Simulation summary

According to HSE12, a V(Sn)⁰ center (site 4 of 6) in monoclinic Sn₃Ge₃Si (Cm, monoclinic) (42-atom cell) (remark: doubtful) has a density of states within about 0.4 eV of the Fermi level of 0.105 states/eV per atom.